With HSE06, we obtain for BaZn2GeSi (I4mm) an enthalpy of formation of -0.37 eV per atom.

Calculations on L12 CrPd3 with r²SCAN+rVV10 (remark: not the ground state) yield a mean atomic volume of 14.6 Å³ per atom.

With r2SCAN, we obtain for tetragonal MnSi2 (P4/mmm) a softest optical mode frequency at q = 0 (negative if unstable) of 196.2 cm⁻¹.

With r2SCAN, we obtain for orthorhombic Cs2Ag2Si3C (Pmm2) (remark: doubtful) a hole effective mass (harmonic mean over directions) of 1.311 m_0.